DFT results

Ba<sub>2</sub>MgInZn<sub>2</sub>Ga<sub>4</sub> (C222) by DFT (PBEsol) (remark: doubtful) → density of states within about 0.2 eV of the Fermi energy 0.416 states/eV per atom
cubic cerium(IV) oxide, +1.6% [110] uniaxial strain by r2SCAN meta-GGA → crystal density 7.084 g cm⁻³, avg. NN distance r<sub>NN</sub> 2.340 Å, minimum first-shell distance around Ce 2.340 Å, maximum distance from Ce to its first-shell neighbors 2.376 Å, strain averaged over the two transverse directions -0.536 %; vs lab value: unstrained CeO2 (Fm-3m): density = 7132 kg/m³ (296 K)
InGaPSb (P3m1), ε<sub>biax</sub> = -3% in the (0001) plane, all other strains zero by r2SCAN meta-GGA → avg. NN distance r<sub>NN</sub> 2.513 Å, minimum first-shell distance around In 2.519 Å, maximum distance from In to its first-shell neighbors 2.695 Å
Ti<sub>3</sub>V<sub>2</sub>WRh<sub>3</sub>Ga<sub>3</sub> (Imm2) by PBEsol+DMFT → theoretical bandgap 0.00 eV
WO<sub>2</sub>Cl<sub>2</sub> (tungsten dioxydichloride) (Pmc2<sub>1</sub>), ε<sub>biax</sub> = -3% in the (100) plane, all other strains zero by r2SCAN+rVV10 → E<sub>strained</sub> − E<sub>unstrained</sub> 25.19 meV per atom, average in-plane stress (tensile positive) -6.573 GPa
NbGa (Cmcm) by HSEsol → volume per atom 16.0 Å³ per atom
Rb3K3OS2 (Fmm2) by HSE06 hybrid DFT (remark: without LO-TO splitting) → maximum zone-center phonon frequency (no LO-TO splitting) 362 cm^-1
Mg<sub>2</sub>Al<sub>2</sub>S<sub>2</sub>Se<sub>3</sub> (P-3m1), ε = -4.5% along [1-100], all other strain components zero by HSE06+D3 → avg. NN distance r<sub>NN</sub> 2.343 Å, minimum first-shell distance around Al 2.151 Å, maximum distance from Al to its first-shell neighbors 2.151 Å